Computed values

Compound & Symmetry & Method & Result \\
\hline
CuTa2F12 & P-1, triclinic & r²SCAN+rVV10 & averaged Cu self-IFC 228 N/m; averaged Ta self-IFC 743 N/m; averaged F self-IFC 169 N/m \\
Cs6K3GaSb4 & P63/mmc, hexagonal & r²SCAN+rVV10 & averaged Cs self-IFC 22 N/m; averaged K self-IFC 27 N/m; averaged Ga self-IFC 93 N/m; averaged Sb self-IFC 54 N/m \\
melilite-type Nd2Be2SiO7 & - & r²SCAN & averaged Nd self-IFC 242 N/m; averaged Be self-IFC 256 N/m; averaged Si self-IFC 715 N/m; averaged O self-IFC 270 N/m \\
Sc2In & P63/mmc, hexagonal & r²SCAN & averaged Sc self-IFC 79 N/m; averaged In self-IFC 94 N/m \\
Pr2ZrS5 & Pnma, orthorhombic & r²SCAN & averaged Pr self-IFC 126 N/m; averaged Zr self-IFC 177 N/m; averaged S self-IFC 115 N/m \\
YPSe3S & P-1, triclinic & r²SCAN+rVV10 & averaged Y self-IFC 119 N/m; averaged P self-IFC 310 N/m; averaged Se self-IFC 125 N/m; averaged S self-IFC 149 N/m \\
Ni2P5O15 & P2/c & r²SCAN+U & averaged Ni self-IFC 183 N/m; averaged P self-IFC 903 N/m; averaged O self-IFC 375 N/m \\
TiGe2 & P6222, hexagonal & r²SCAN & averaged Ti self-IFC 157 N/m; averaged Ge self-IFC 113 N/m \\
MgSO4 & Pnma & r²SCAN & averaged Mg self-IFC 152 N/m; averaged S self-IFC 1293 N/m; averaged O self-IFC 387 N/m \\
FePdSbO6 & P-31c, trigonal & r²SCAN+U & averaged Fe self-IFC 166 N/m; averaged Pd self-IFC 645 N/m; averaged Sb self-IFC 542 N/m; averaged O self-IFC 236 N/m \\
Gd3Bi5O12 & I-43m, cubic & r²SCAN & averaged Gd self-IFC 193 N/m; averaged Bi self-IFC 276 N/m; averaged O self-IFC 161 N/m \\
LaPdP & P63/mmc, hexagonal & r²SCAN & averaged La self-IFC 94 N/m; averaged Pd self-IFC 90 N/m; averaged P self-IFC 113 N/m \\
NH3BH3 & Cmc21, orthorhombic & r²SCAN+rVV10 & averaged N self-IFC 933 N/m; averaged H self-IFC 209 N/m; averaged B self-IFC 513 N/m \\
CdBeSe2 & Cm, monoclinic & r²SCAN & averaged Cd self-IFC 98 N/m; averaged Be self-IFC 99 N/m; averaged Se self-IFC 136 N/m \\
BaAg2Se2 & Pnma, orthorhombic & r²SCAN+rVV10 & averaged Ag self-IFC 55 N/m; averaged Ba self-IFC 53 N/m; averaged Se self-IFC 86 N/m \\
MoN2 & P63/mmc, hexagonal & r²SCAN & averaged Mo self-IFC 617 N/m; averaged N self-IFC 404 N/m \\
MgHgSe2 & P21/m, monoclinic & r²SCAN+rVV10 & averaged Mg self-IFC 63 N/m; averaged Hg self-IFC 97 N/m; averaged Se self-IFC 106 N/m \\
RbAuI3 & C2/m, monoclinic & r²SCAN+rVV10 & averaged Rb self-IFC 15 N/m; averaged Au self-IFC 125 N/m; averaged I self-IFC 58 N/m \\
Ba2FeSbS5 & Pnma, orthorhombic & r²SCAN+rVV10 & averaged Ba self-IFC 63 N/m; averaged Fe self-IFC 206 N/m; averaged Sb self-IFC 135 N/m; averaged S self-IFC 101 N/m \\
CaCu5-type SrCu5 & P6/mmm, hexagonal & r²SCAN & averaged Sr self-IFC 85 N/m; averaged Cu self-IFC 88 N/m \\
Ra2PbO4 & I4/mmm, tetragonal & r²SCAN & averaged Ra self-IFC 90 N/m; averaged Pb self-IFC 336 N/m; averaged O self-IFC 106 N/m \\
Mg2Sn2As3P & C2, monoclinic & r²SCAN+rVV10 & averaged Mg self-IFC 97 N/m; averaged Sn self-IFC 173 N/m; averaged As self-IFC 142 N/m; averaged P self-IFC 150 N/m \\
Ca2YSbO6 & R-3, rhombohedral & r²SCAN & averaged Ca self-IFC 118 N/m; averaged Y self-IFC 267 N/m; averaged Sb self-IFC 601 N/m; averaged O self-IFC 192 N/m \\
CaAg & Cmcm, orthorhombic & r²SCAN & averaged Ca self-IFC 48 N/m; averaged Ag self-IFC 49 N/m \\